| formula | space group | system | theory | remark | result | measured |
|---|---|---|---|---|---|---|
| lanthanum digermanide | Fd-3m | - | DFT-PBE | - | crystallographic density D_x 6.92 g cm⁻³; signed distance to the hull of all other phases (positive above) 222 meV atom⁻¹; cohesion energy 4.37 eV/atom; DOS at E_F 0.70 per eV per atom | LaGe2 (α-ThSi2 type, I41/amd): density 7.059 g/cm³ (pycnometric) |
| Be2BPN4 | Pmn21 | - | DFT-HSE06 | - | calculated energy gap 6.11 eV | - |
| iodine chloride | P21/c | - | DFT-HSE06 | - | calculated smallest valence-to-conduction band separation at the same k-point 2.86 eV | - |
| Mn2BeP2 | Ibam | - | DFT-r2SCAN | - | crystallographic density D_x 3.60 g cm⁻³; cohesion energy 3.82 eV/atom | - |
| CeRhSb | Pnma | - | DFT-PBE | - | calculated energy gap 0.00 eV | - |
| Ca3La2Os | P4/mmm | - | DFT-r2SCAN | - | total magnetic moment per atom 0.05 μ_B/atom | - |
| HfNiB2 | Pnma | - | DFT-r2SCAN | - | enthalpy of formation -0.78 eV/atom | - |
| wurtzite zinc(II) selenide | - | - | DFT-r2SCAN | - | calculated energy gap 1.92 eV | band gap 2.8 eV (wurtzite) |
| Li2BaO2 | P-3m1 | - | r²SCAN+rVV10 | - | calculated smallest valence-to-conduction band separation at the same k-point 3.69 eV | - |
| U2O2Cl5 | Cmcm | - | DFT-r2SCAN | - | crystallographic density D_x 4.64 g cm⁻³; signed distance to the hull of all other phases (positive above) -16 meV atom⁻¹; cohesion energy 5.16 eV/atom | - |
| Pd2Au2Sn5Bi3 | P1 | no spin | DFT-r2SCAN | - | bulk modulus K 74 GPa | - |
| Y2Ni2Al | Immm | - | DFT-r2SCAN | - | crystallographic density D_x 5.73 g cm⁻³; signed distance to the hull of all other phases (positive above) -16 meV atom⁻¹; cohesion energy 4.75 eV/atom; DOS at E_F 0.58 per eV per atom | - |
| Ni2MnF6 | P-421m | - | r²SCAN+U | - | calculated energy gap 3.56 eV | - |
| La2Mn4Si3H2 | I4/mmm | - | DFT-r2SCAN | - | total magnetic moment per atom 0.00 μ_B/atom | - |
| Gd5Ru2O12 | C2/m | - | DFT-r2SCAN | - | calculated smallest valence-to-conduction band separation at the same k-point 1.12 eV | - |
| BaCuFeSe3 | Ama2 | - | DFT-r2SCAN | - | volume per atom 25.1 Å³/atom | - |
| post-spinel NaRu2O4 | - | - | DFT-r2SCAN | - | calculated energy gap 0.00 eV | - |
| MnFeO(AsO4) | C2/c | - | r²SCAN+U | - | crystallographic density D_x 4.49 g cm⁻³; signed distance to the hull of all other phases (positive above) 43 meV atom⁻¹ | - |
| Cd2FeSbO6 | R3 | - | r²SCAN+U | - | volume per atom 12.4 Å³/atom | - |
| Cu5Rh3O8 | R-3m | - | DFT-r2SCAN | the magnetic order is undecided | largest local moment 0.83 μB; saturation magnetisation μ_0M_s 0.13 T; modulus of the electron spin polarization P(E_F) 69 %; energy of the lowest non-ferromagnetic order relative to the ferromagnetic state -7 meV per magnetic atom | - |
| P4N2H4S4 | P1 | - | r²SCAN+D4 | - | total magnetic moment per atom 0.00 μ_B/atom | - |
| Ca2MnCl6 | C2/m | - | r²SCAN+U | the magnetic order is undecided | total magnetic moment per atom 0.56 μ_B/atom | - |
| stannite-type copper magnesium tin sulfide | - | - | r²SCAN+rVV10 | - | volume per atom 20.4 Å³/atom | - |
| OsBe3 | Pmmn | - | DFT-r2SCAN | - | volume per atom 9.3 Å³/atom | - |